Simulation summary

[HSE] BaZnS2O8 (P-3), neutral S vacancy, 36-atom cell, from the pure elements: energy of formation = 14.78 eV
[HSE] Sc₆As₅Te (C2/m, no. 12), neutral Te-on-Sc antisite defect (site 2 of 2), 36-atom cell, from the pure elements (remark: doubtful: it includes the strain energy of another functional's geometry): energy of formation = 5.74 eV